{"formula": "Mg4ZnSTe2Se2", "sg": "P1", "xc": "SevenNet-l3i5 (machine-learned potential)", "shear modulus (VRH average) [GPa]": 15.91, "isotropic Young's modulus in the Voigt–Reuss–Hill (VRH) scheme [GPa]": 42.26, "highest Gamma-point phonon wavenumber of the calculated cell [cm⁻¹]": 301.2, "mixing energy relative to Mg4ZnSSe4 and Mg4ZnSTe4 in the P1 structure [meV atom⁻¹]": 15.03, "ν (Hill average)": 0.328, "longitudinal sound speed in the polycrystalline material [km s⁻¹]": 4.162}
{"formula": "ordered Mg0.25Cd0.375Hg0.375Se0.25Te0.75", "sg": "P1", "xc": "PET-MAD-S 1.6+D3(BJ) (machine-learned potential)", "shear modulus (VRH average) [GPa]": 11.94, "isotropic Young's modulus in the Voigt–Reuss–Hill (VRH) scheme [GPa]": 32.66, "highest Gamma-point phonon wavenumber of the calculated cell [cm⁻¹]": 279.0, "mixing energy relative to MgCd3SeTe3 and MgHg3SeTe3 in the Cm structure [meV atom⁻¹]": 0.796, "ν (Hill average)": 0.368, "longitudinal sound speed in the polycrystalline material [km s⁻¹]": 3.071}
{"formula": "YCuMoWO8", "sg": "P1", "xc": "PET-OMat-S (machine-learned potential)", "shear modulus (VRH average) [GPa]": 46.22, "isotropic Young's modulus in the Voigt–Reuss–Hill (VRH) scheme [GPa]": 117.4, "highest Gamma-point phonon wavenumber of the calculated cell [cm⁻¹]": 847.1, "mixing energy relative to YCuW2O8 and YCuMo2O8 in the P-1 structure [meV atom⁻¹]": -1.742, "ν (Hill average)": 0.270, "longitudinal sound speed in the polycrystalline material [km s⁻¹]": 5.018}
{"formula": "Cr3Rh5", "sg": "Amm2", "xc": "SevenNet-l3i5 (machine-learned potential)", "shear modulus (VRH average) [GPa]": 62.20, "isotropic Young's modulus in the Voigt–Reuss–Hill (VRH) scheme [GPa]": 171.1, "ν (Hill average)": 0.376, "longitudinal sound speed in the polycrystalline material [km s⁻¹]": 5.486, "v_t (polycrystal) [km s⁻¹]": 2.448, "elastic Debye temperature θ_D [K]": 346.1}
{"formula": "Ti4NbVSi4", "sg": "P4/m", "xc": "PET-MAD-S 1.6 (machine-learned potential)", "shear modulus (VRH average) [GPa]": 110.7, "isotropic Young's modulus in the Voigt–Reuss–Hill (VRH) scheme [GPa]": 265.7, "highest Gamma-point phonon wavenumber of the calculated cell [cm⁻¹]": 465.7, "mixing energy relative to Ti2NbSi2 and Ti2VSi2 in the P4/mbm structure [meV atom⁻¹]": 4.609, "ν (Hill average)": 0.200, "longitudinal sound speed in the polycrystalline material [km s⁻¹]": 7.694}
{"formula": "Cd3HgS2Se2", "sg": "R3m", "xc": "PET-MAD-S 1.6+D3(BJ) (machine-learned potential)", "shear modulus (VRH average) [GPa]": 13.17, "isotropic Young's modulus in the Voigt–Reuss–Hill (VRH) scheme [GPa]": 36.56, "second-order elastic constant C11 [GPa]": 77.48, "second-order elastic constant C12 [GPa]": 45.11, "second-order elastic constant C13 [GPa]": 40.61, "second-order elastic constant C33 [GPa]": 80.69}
{"formula": "ordered CdS0.2Se0.2Te0.6", "sg": "Cm", "xc": "PET-OMat-S (machine-learned potential)", "shear modulus (VRH average) [GPa]": 14.34, "isotropic Young's modulus in the Voigt–Reuss–Hill (VRH) scheme [GPa]": 38.32, "ν (Hill average)": 0.336, "longitudinal sound speed in the polycrystalline material [km s⁻¹]": 3.291, "v_t (polycrystal) [km s⁻¹]": 1.637, "elastic Debye temperature θ_D [K]": 170.9}
{"formula": "CsLiCdO2", "sg": "C2/m", "xc": "DFT-PBEsol", "shear modulus (VRH average) [GPa]": 13.99, "isotropic Young's modulus in the Voigt–Reuss–Hill (VRH) scheme [GPa]": 38.27, "ν (Hill average)": 0.368, "longitudinal sound speed in the polycrystalline material [km s⁻¹]": 3.475, "v_t (polycrystal) [km s⁻¹]": 1.589, "elastic Debye temperature θ_D [K]": 207.2}
{"formula": "tetragonal SiS2", "xc": "MACE-MPA-0 (machine-learned potential)", "shear modulus (VRH average) [GPa]": 17.46, "isotropic Young's modulus in the Voigt–Reuss–Hill (VRH) scheme [GPa]": 42.81, "second-order elastic constant C11 [GPa]": 48.05, "second-order elastic constant C12 [GPa]": 0.51, "second-order elastic constant C13 [GPa]": 24.57, "second-order elastic constant C33 [GPa]": 54.32}
{"formula": "FeCo2B", "sg": "Pna21", "xc": "PET-OMat-S (machine-learned potential)", "shear modulus (VRH average) [GPa]": 91.16, "isotropic Young's modulus in the Voigt–Reuss–Hill (VRH) scheme [GPa]": 239.5, "highest Gamma-point phonon wavenumber of the calculated cell [cm⁻¹]": 616.2, "mixing energy relative to Fe3B and Co3B in the Pnma structure [meV atom⁻¹]": -7.286, "ν (Hill average)": 0.314, "longitudinal sound speed in the polycrystalline material [km s⁻¹]": 6.460}
{"formula": "LaY5As3P3", "sg": "Cm", "xc": "PET-MAD-S 1.6 (machine-learned potential)", "shear modulus (VRH average) [GPa]": 55.03, "isotropic Young's modulus in the Voigt–Reuss–Hill (VRH) scheme [GPa]": 133.1, "highest Gamma-point phonon wavenumber of the calculated cell [cm⁻¹]": 272.3, "mixing energy relative to LaY5As6 and LaY5P6 in the C2/m structure [meV atom⁻¹]": 0.804, "ν (Hill average)": 0.209, "longitudinal sound speed in the polycrystalline material [km s⁻¹]": 5.432}
{"formula": "YRuRhSn", "sg": "F-43m", "xc": "PET-MAD-S 1.6 (machine-learned potential)", "shear modulus (VRH average) [GPa]": 70.18, "isotropic Young's modulus in the Voigt–Reuss–Hill (VRH) scheme [GPa]": 181.5, "second-order elastic constant C11 [GPa]": 239.9, "second-order elastic constant C12 [GPa]": 99.76, "second-order elastic constant C44 [GPa]": 70.25, "ν (Hill average)": 0.293}
{"formula": "ordered SnCd0.25Hg0.75S2", "sg": "P-3m1", "xc": "PET-OMat-S (machine-learned potential)", "shear modulus (VRH average) [GPa]": 8.37, "isotropic Young's modulus in the Voigt–Reuss–Hill (VRH) scheme [GPa]": 21.28, "second-order elastic constant C11 [GPa]": 69.96, "second-order elastic constant C12 [GPa]": 20.29, "second-order elastic constant C13 [GPa]": 2.64, "second-order elastic constant C33 [GPa]": 9.70}
{"formula": "Cs2AgCuO4", "sg": "Amm2", "xc": "DFT-PBEsol", "shear modulus (VRH average) [GPa]": 11.49, "isotropic Young's modulus in the Voigt–Reuss–Hill (VRH) scheme [GPa]": 30.70, "ν (Hill average)": 0.336, "longitudinal sound speed in the polycrystalline material [km s⁻¹]": 3.180, "v_t (polycrystal) [km s⁻¹]": 1.581}
{"formula": "ZnHfO3", "sg": "R-3", "xc": "SevenNet-0 (machine-learned potential)", "shear modulus (VRH average) [GPa]": 32.72, "isotropic Young's modulus in the Voigt–Reuss–Hill (VRH) scheme [GPa]": 91.71, "second-order elastic constant C11 [GPa]": 264.8, "second-order elastic constant C12 [GPa]": 149.2, "second-order elastic constant C13 [GPa]": 100.3, "second-order elastic constant C33 [GPa]": 200.1}
{"formula": "ordered ZnP0.5SbAs0.5", "sg": "Cc", "xc": "PET-OMAD-S (machine-learned potential)", "shear modulus (VRH average) [GPa]": 21.69, "isotropic Young's modulus in the Voigt–Reuss–Hill (VRH) scheme [GPa]": 57.75, "highest Gamma-point phonon wavenumber of the calculated cell [cm⁻¹]": 337.8, "mixing energy relative to Zn2PSb3 and Zn2PAs3 in the Cmc21 structure [meV atom⁻¹]": -2.812, "ν (Hill average)": 0.332, "longitudinal sound speed in the polycrystalline material [km s⁻¹]": 4.016}